monolayer α-In$_{2}$Se$_{3}$ (tetrahedral side up) sliding over monolayer α-In$_{2}$Se$_{3}$ (tetrahedral side down) from the AbBcA BaCcB to the AbBcA CbAaC configuration, at -1% biaxial strain, sites lettered from the bottom, anions in capitals by rev-vdW-DF2 (remark: not checked against measurements; a layer's own planes slip at some shifts, so it may keep its form only by symmetry; sensitive to the choice of valence shells) => E$_{b}$ 17.27 meV Å⁻², maximum interlayer shear stress 345 MPa
short-circuited Al(111)/wurtzite Al$_{0.67}$Sc$_{0.33}$N(0001)/Al(111) capacitor, 8 cation planes thick, ordered alloy with zigzag chains of the rarer cation, fcc Al strained to fit the film, abrupt single-domain model, with 1/3 N added for each outermost cation at its top interface, polarized away from the top interface, at the interface that the polarization points away from by r2SCAN+rVV10 (remark: not checked against measurements; an electrode reconstructed) => density of atomic contacts across the interface between film-side N and electrode-side Al 25.3 per nm², shortest contact distance between film N and electrode Al atoms 1.90 Å, mean contact distance between the film's nitrogen and the electrode's aluminum atoms 1.91 Å, density of atomic contacts across the interface between film-side Sc and electrode-side Al 14.5 per nm², shortest contact distance between film Sc and electrode Al atoms 3.18 Å, mean contact distance between the film's scandium and the electrode's aluminum atoms 3.23 Å
clean amorphous InGaZnO$_{4}$, C atom (in CH3; bonded to 3 H, and to O of the surface) of reacted AlMe2Cl (split into CH3AlCl (on O) and CH3 (on O)), coverage 0.86 per nm² by r2SCAN on r2SCAN+rVV10 geometries (remark: one small patch, and a learned potential made the glass; other products may be lower) => ground-state q$_{Bader}$(C) 0.45 e, final-state partial charge on C from Bader analysis, including the charge of the core hole -0.57 e, number of electrons gained by the adsorbate on core-hole formation from Bader analysis, which overestimates the charge transfer 0.60
the gas-phase silylation WOCl4 + SiH2Cl2 → WO(SiHCl2)Cl3 + HCl by ωB97X-D3(BJ) => length of the first reactant's tungsten–chlorine bond undergoing reaction 2.28 Å, MBO(W–Cl) for the reacting bond in the first reactant 1.10, q(W) (Hirshfeld, reactant 1) 0.69 e, length of the reacting H–Si bond in the second reactant 1.47 Å, H–Si Mayer bond order in the second reactant (reacting bond) 0.94
beta-Si$_{3}$N$_{4}$ in P6$_{3}$/m, No. 176, Si$_\text{i}$, charge -3, spin 1/2, about C3h symmetry, nucleus: Si with 3 Si at 2.34 Å, part of the defect and with the most spin by HSE06 (remark: the isotropic part lacks core polarization) => ²⁹Si HFC A$_{xx}$ (principal value of smallest magnitude) 26.6 MHz, intermediate-magnitude principal value of the ²⁹Si hyperfine tensor 26.6 MHz, ²⁹Si HF tensor principal value A$_{ii}$ (largest in magnitude) -186 MHz
Cu in Fm-3m, No. 225, Mg_Cu-N_i pair, 108-site supercell by RPBE on rescaled r2SCAN geometries (remark: not checked against measurements; only an order of magnitude, with no vibrational entropy) => equilibrium log₁₀[c$_{pair}$/(c$_{1}$ c$_{2}$)] in dilute solution at 100 °C (c$_{1}$ and c$_{2}$ for unpaired atoms, all concentrations per host atom) 5.7, equilibrium log₁₀[c$_{pair}$/(c$_{1}$ c$_{2}$)] in dilute solution at 400 °C (c$_{1}$ and c$_{2}$ for unpaired atoms, all concentrations per host atom) 3.5
gaseous [LiCl]2, name: lithium chloride dimer by CCSD(T)//ωB97X-D3(BJ) (remark: not checked against measurements) => IE_v 10.85 eV, adiabatic ionisation energy 9.51 eV
amorphous-phase Al$_{2}$SiO$_{5}$, reaction Al-O + HF → Al-F + H-O of one molecule with one Al-O bond, at one 1.8 Å bond picked as typical, with the attacked Al bonded to 4 O, and the leaving O to 1 Si and 2 Al at angles of 92° and 138° to the bond, before the molecule comes by r2SCAN+rVV10 (remark: a learned potential made the glass) => atoms-in-molecules (AIM) charge on the Al undergoing attack 2.49 e, Bader effective charge of the departing O atom -1.67 e
cubic diamond (C), Mg$_\text{C}$-O$_\text{C}$ associate, charge -2, atom: Mg with 1 O at 1.72 Å and 10 C at 1.85 to 2.58 Å, part of the defect by PBEsol ΔSCF on r2SCAN geometries (remark: such values missed their lab check, which had only other elements; the frozen core may make Mg's shifts 10 to 20% too large) => Mg 2p BE shift referenced to the magnesium-on-carbon defect with charge -2 0.96 eV
GaN in P63mc, wurtzite structure, under a constant hydrostatic tension of 2 GPa, in tension along [2-1-10], other stresses relaxed, stress and strain counted from the hydrostatic state by r²SCAN => enthalpy change ΔH at a tensile strain of 30% 534.2 meV per atom
wurtzite ZnO in P6$_{3}$mc, No. 186, N$_\text{i}$, charge +1, Cs symmetry, local vibrational mode: the highest of 2, mainly a stretch of O-N by HSE06 at r2SCAN's lattice (remark: its lab check passed, but had no case like this) => harmonic wavenumber ν̃ 1557 cm^-1
hydrogen-free a-SiOC containing 9 at.% carbon (Si$_{42}$C$_{10}$O$_{64}$ cell), one H2 molecule, at one cell's bottleneck, in a ring of 10 Si, 1 C and 9 O atoms, centred 2.33 Å from the nearest atom of the undisturbed glass, closest contact H to O 2.20 Å, at the transition state by r2SCAN+rVV10 (remark: the glass is a bond-switching model) => highest harmonic vibrational wavenumber of the guest in the rigid glass 4390 cm^-1, rigid-host harmonic frequency ω of guest mode 2 (in descending order of frequency) 670 cm^-1, ω$_{harm}$ of the guest (3rd highest mode, fixed host) 590 cm^-1, 4th highest harmonic vibrational wavenumber of the guest in the rigid glass 340 cm^-1, 5th highest harmonic vibrational wavenumber of the guest in the rigid glass 310 cm^-1
free-standing HfO$_{2}$ slab (parent phase: antipolar orthorhombic Pbca, orientation: (100), cation layers: 6), indexed on a 10.0 × 5.2 × 5.0 Å cell, with 2 × (O replaced by 2 F) on each face per 26 Å² cell by r2SCAN on r2SCAN+rVV10 geometries (remark: not checked against measurements) => E$_{surf}$ (mean of both faces, relative to the crystal and free HF and H2O at 0 K) -1.1 J/m^2, E − E$_{ref}$ (ref.: bulk monoclinic P21/c with isolated HF and H$_{2}$O at 0 K) -261.5 meV per cation, ΔE$_{bulk}$ of the parent phase relative to the m-phase (P21/c) 44.1 meV per cation, surface reaction energy for HF on the bare film, per O swapped for 2 F with H$_{2}$O eliminated (negative if downhill) -2.650 eV, vacuum-level difference ΔE$_{vac}$ between the two sides (absolute value) 0.00 eV
zinc-blende GaP in F-43m, No. 216, Na$_\text{Ga}$ by HSE06 (remark: a charge may not be stable) => highest stable charge state 1 e
single Rh adatom on the Rh_0.75Sb_0.25 surface alloy on Rh(111) (alloyed in the top layer only) by PBEsol (remark: the added element's arrangement is assumed) => d(ad–Rh), shortest, most stable site 2.47 Å, z$_{ad}$ − z$_{top}$(clean) at the lowest-energy site 1.70 Å, Bader charge at the preferred adsorption site -0.12 e, Hirshfeld spin moment (absolute value) of the adsorbed atom at its global-minimum adsorption site 0.00 μB
ordered Hf$_{0.5}$Zr$_{0.5}$O$_{2}$ in Pc, No. 7, Ge$_\text{Hf}$, polar orthorhombic phase, Hf and Zr in alternate (001) planes, charge -2, atom: O with 1 Ge at 1.96 Å, 1 Hf at 2.08 Å and 1 Zr at 2.11 Å, 2.0 Å from the defect by PBEsol ΔSCF on r2SCAN geometries (remark: such values missed their lab check) => oxygen 1s core-electron binding energy minus its value at the same site in the defect-free lattice -0.43 eV, ΔE$_{B}$(O 1s) relative to the perfect-crystal O site average -0.66 eV